monoclinic ordered In0.5Al0.5Se (#15) by r2SCAN meta-GGA -> softest optical mode frequency at q = 0 (negative if unstable) 23.49 cm⁻¹
trigonal SrGe2Se3 (#164) by PET-OMat-S (machine-learned potential) -> softest optical mode frequency at q = 0 (negative if unstable) -64.62 cm⁻¹
hexagonal ZnAl3 (#187) by r2SCAN meta-GGA -> softest optical mode frequency at q = 0 (negative if unstable) 57.71 cm⁻¹
wurtzite cadmium sulfide (#186), -1.5% [1-100] uniaxial strain by HISS+SOC -> softest optical mode frequency at q = 0 (negative if unstable) 46.38 cm⁻¹
tau-manganese aluminum by BEEF-vdW -> softest optical mode frequency at q = 0 (negative if unstable) 283.4 cm⁻¹
tetragonal ordered Sn0.125Si0.875 (#115), (001) biaxial strain, ε = +1.2% by r2SCAN meta-GGA -> softest optical mode frequency at q = 0 (negative if unstable) 84.79 cm⁻¹, average lattice thermal conductivity at 300 K 48.05 W/(m K), in-plane (⊥ c) lattice thermal conductivity at 300 K 58.28 W/(m K), lattice thermal conductivity parallel to c (300 K) 27.58 W/(m K), directionally averaged lattice thermal conductivity at 300 K without isotope scattering 52.41 W/(m K)
rhombohedral NaScBi2O6 (#146), (0001) biaxial strain, ε = -3% by r2SCAN meta-GGA -> softest optical mode frequency at q = 0 (negative if unstable) 108.6 cm⁻¹, mean clamped-ion dielectric constant 5.564, directionally averaged long-wavelength refractive index 2.359
cubic TiNbV4 (#216), constrained to the TiNbCr4 lattice by SevenNet-0 (machine-learned potential) -> softest optical mode frequency at q = 0 (negative if unstable) 133.8 cm⁻¹
rhombohedral Cd8S6SeTe (#160), -1% [0001] uniaxial strain by PET-OMAD-S (machine-learned potential) -> softest optical mode frequency at q = 0 (negative if unstable) 17.19 cm⁻¹
hexagonal NbZn2 (#191) by HSE06 hybrid DFT -> softest optical mode frequency at q = 0 (negative if unstable) 98.71 cm⁻¹
monoclinic magnesium tungstate (#14) by HSE06 hybrid DFT -> softest optical mode frequency at q = 0 (negative if unstable) 12.95 cm⁻¹
tetragonal La3AgN3 (#123) by DFT (PBEsol) -> softest optical mode frequency at q = 0 (negative if unstable) 88.68 cm⁻¹, phonon resistivity ρph perpendicular to c at T = 300 K 27.59 μΩ cm, phonon-limited resistivity along the c axis at 300 K 53.15 μΩ cm, electron-phonon interaction constant lambda 0.241, mean free path of electrons at 300 K 8.139 nm
ScAlN2 (P-4m2) by DFT (PBEsol) -> softest optical mode frequency at q = 0 (negative if unstable) 268.6 cm⁻¹, average lattice thermal conductivity at 300 K 83.86 W/(m K), in-plane (⊥ c) lattice thermal conductivity at 300 K 96.66 W/(m K), lattice thermal conductivity parallel to c (300 K) 58.25 W/(m K), directionally averaged lattice thermal conductivity at 300 K without isotope scattering 83.92 W/(m K)
tetragonal CaHfV2O8 (#119) by DFT (PBEsol) -> softest optical mode frequency at q = 0 (negative if unstable) 87.77 cm⁻¹, mean clamped-ion dielectric constant 4.673, average lattice thermal conductivity at 300 K 4.926 W/(m K), in-plane (⊥ c) lattice thermal conductivity at 300 K 4.649 W/(m K), lattice thermal conductivity parallel to c (300 K) 5.479 W/(m K), directionally averaged lattice thermal conductivity at 300 K without isotope scattering 4.934 W/(m K)
orthorhombic YSeI (#59), (001) biaxial strain, ε = -2% by MACE-MPA-0+D3(BJ) (machine-learned potential) -> softest optical mode frequency at q = 0 (negative if unstable) 40.51 cm⁻¹
cubic Pt3Rh (#221), at 6 gigapascals by DFT-LDA -> softest optical mode frequency at q = 0 (negative if unstable) 141.9 cm⁻¹
orthorhombic In3GaN3Sb (#25) by HSE06 hybrid DFT -> softest optical mode frequency at q = 0 (negative if unstable) 39.78 cm⁻¹
Bi2Te3-type indium(III) telluride (#166) by r2SCAN+D3(BJ) -> softest optical mode frequency at q = 0 (negative if unstable) -40.86 cm⁻¹
Cs2Al2P2S (C2/m) by DFT (PBEsol) -> softest optical mode frequency at q = 0 (negative if unstable) 51.95 cm⁻¹, mean clamped-ion dielectric constant 5.934, directionally averaged long-wavelength refractive index 2.436
orthorhombic B5N3PAs (#44) by PET-OMAD-S (machine-learned potential) -> softest optical mode frequency at q = 0 (negative if unstable) 146.1 cm⁻¹
TaNbCuAl3 (R3m), +2% uniaxial strain along [1-100] by PET-MAD-S 1.6 (machine-learned potential) -> softest optical mode frequency at q = 0 (negative if unstable) 109.3 cm⁻¹
Co3Ni (Pm-3m) by MEAM (force field) -> softest optical mode frequency at q = 0 (negative if unstable) 208.6 cm⁻¹
orthorhombic Pb4SnS3Se2 (#44), (100) biaxial strain, ε = -2% by SevenNet-l3i5 (machine-learned potential) -> softest optical mode frequency at q = 0 (negative if unstable) -104.8 cm⁻¹
monoclinic InMoO4F (#12), +3% [001] uniaxial strain by DFT (PBEsol) -> softest optical mode frequency at q = 0 (negative if unstable) 23.80 cm⁻¹, mean clamped-ion dielectric constant 3.003, directionally averaged long-wavelength refractive index 1.733
tetragonal NaZn2GaO4 (#121) by r2SCAN meta-GGA -> softest optical mode frequency at q = 0 (negative if unstable) 143.3 cm⁻¹, mean clamped-ion dielectric constant 3.597, directionally averaged long-wavelength refractive index 1.897, refractive index difference ne − no 0.001
InGa2Al2As5 (Imm2) by PET-MAD-S 1.6 (machine-learned potential) -> softest optical mode frequency at q = 0 (negative if unstable) 52.55 cm⁻¹, average lattice thermal conductivity at 300 K 19.62 W/(m K), directionally averaged lattice thermal conductivity at 300 K without isotope scattering 19.78 W/(m K)
TaRhP (P-62m) by MACE-MPA-0 (machine-learned potential) -> softest optical mode frequency at q = 0 (negative if unstable) 78.10 cm⁻¹
Na2CdSnTe4 (I-4) by MACE-MPA-0 (machine-learned potential) -> softest optical mode frequency at q = 0 (negative if unstable) 30.24 cm⁻¹
SrMg2H6 (P-31m), -1.5% biaxial strain in the (11-20) plane by HSE06 hybrid DFT -> softest optical mode frequency at q = 0 (negative if unstable) 99.63 cm⁻¹
tetragonal Al3P2Bi (#115) by r2SCAN meta-GGA -> softest optical mode frequency at q = 0 (negative if unstable) 35.53 cm⁻¹, average lattice thermal conductivity at 300 K 15.97 W/(m K), in-plane (⊥ c) lattice thermal conductivity at 300 K 21.17 W/(m K), lattice thermal conductivity parallel to c (300 K) 5.568 W/(m K), directionally averaged lattice thermal conductivity at 300 K without isotope scattering 15.97 W/(m K)
trigonal Cs3FI2 (#164) by SevenNet-0 (machine-learned potential) (remark: doubtful: it relaxed to a cell whose proportions differ from the given one's by over 8%) -> softest optical mode frequency at q = 0 (negative if unstable) 26.65 cm⁻¹
tetragonal ZrAuGa2 (#123), at 1.5 gigapascals by HSE06 hybrid DFT -> softest optical mode frequency at q = 0 (negative if unstable) 66.82 cm⁻¹